Simulation summary

When SrAg$_2$MgCl$_6$ (R3) is calculated with HSE06, the calculated electronic band gap is 4.20 eV. We ran r²SCAN on LaIrZn (Pnma) and found that its stiffness matrix element C$_{44}$ is 37.9 GPa, its stiffness matrix element C$_{55}$ is 27.5 GPa and its stiffness matrix element C$_{66}$ is 26.6 GPa. We ran r²SCAN on Mg$_2$Ag$_2$Bi (P4/mbm) and found that its maximum ρλ over the transport axes is 11.7 ×10⁻¹⁶ Ω m². We ran r²SCAN on YMg$_5$Au$_6$ (P2/m) and found that its EFG V$_{zz}$ (Y) is 1.90 ×10²¹ V/m² and its η$_Q$(Y) is 0.62. We ran r²SCAN on Li$_7$CrN$_4$ (P4$_2$/nmc) and found that its maximum sphere-projected spin moment is 0.76 μB. We ran r²SCAN on ScNb$_3$Mn$_8$ (Cm) and found that its average Bader charge of Sc is 1.48 e, its average Bader charge of Nb is 0.53 e and its average Bader charge of Mn is -0.38 e. We ran r2SCAN+rVV10 on SrAgTaS$_4$ (P2$_1$/m) and found that its volume per atom is 24.1 Å^3/atom. We ran r²SCAN on Ca2CeH8 (Immm) and found that its hole effective mass along the a axis is 0.64 m₀, its m$_h$* (∥ b) is 1.2 m₀ and its m$_h$* along c is 4.4 m₀.